We ran PBEsol on Sn (#221) and found that its mass density is 7.073 g cm⁻³, its avg. NN distance rNN is 3.032 angstrom, its unit-cell edge length a is 3.032 angstrom and its average nearest-neighbor distance at the 6-coordinate Sn site is 3.032 angstrom. Measurements on Sn (phase not stated) find a density of 7.3 g/cm³ (293 K, higher of two allotrope values). We ran PBEsol on SbAlPAs (#25) and found that its mass density is 4.191 g cm⁻³, its avg. NN distance rNN is 2.520 angstrom, its unit-cell edge length a is 3.913 angstrom, its cell length b is 3.931 angstrom, its cell length c is 19.68 angstrom and its average nearest-neighbor distance at the 4-coordinate Sb site is 2.747 angstrom. When ordered ZnSe₀.₅Te₀.₅ (#156) is calculated with PBE, the mass density is 5.265 g cm⁻³, the avg. NN distance rNN is 2.538 angstrom, the unit-cell edge length a is 4.214 angstrom, the cell length c is 6.919 angstrom and the average nearest-neighbor distance at the 4-coordinate Zn site is 2.587 angstrom. When PTaO₄ (#63) is calculated with PBE, the mass density is 6.753 g cm⁻³, the avg. NN distance rNN is 1.641 angstrom, the unit-cell edge length a is 5.882 angstrom, the cell length b is 8.348 angstrom, the cell length c is 5.527 angstrom and the average nearest-neighbor distance at the 6-coordinate Ta site is 2.153 angstrom.